DFT results

Compound, Space group, Case, Method, Remark, Result
AlPd6La2, "R-3m, No. 166", "(0001) surface plane, 11.6 Å slab", HSE, -, work function 4.1 eV
Pt4BaB4, "I4/m, No. 87", "gallium substituting for boron, 1-in-12 replacement", GGA-PBEsol, -, density of states within about 0.4 eV of the Fermi level 0.256 states/eV per atom
Sn2Ni3Sb2, "P1, No. 1", "neutral antisite nickel on the antimony sublattice (5-fold site), cell size N_atoms = 35", r2SCAN+rVV10, -, density of states within about 0.4 eV of the Fermi level 0.454 states/eV per atom
Mo2HfN3, "P6322, No. 182", "neutral molybdenum vacancy (site 2 of 2), cell size N_atoms = 36", HSE, -, density of states within about 0.4 eV of the Fermi level 0.293 states/eV per atom
Ni3Ta, "Pm-3n, No. 223", -, r²SCAN, -, lattice constant a 4.609 Å
Cu4Pt, "I4/mmm, No. 139", -, SevenNet-l3i5 (machine-learned potential), doubtful: it relaxed to a cell whose proportions differ from the given one's by over 8%; without LO-TO splitting, highest zone-center phonon 259 cm⁻¹
Sn3Ge3Si4, "Cm, No. 8", "neutral germanium vacancy (next to 1 Ge and 3 Si), relative to the pure elements, supercell of 30 atoms", PET-OMAD-S (machine-learned potential), doubtful: a label or description may not fit the structure that was computed, formation energy 1.6 eV
MnCaCsCl6, "C2, No. 5", "(1 0 0) surface plane, 10.4 Å slab", GGA-PBEsol, -, surface energy 0.1 J/m²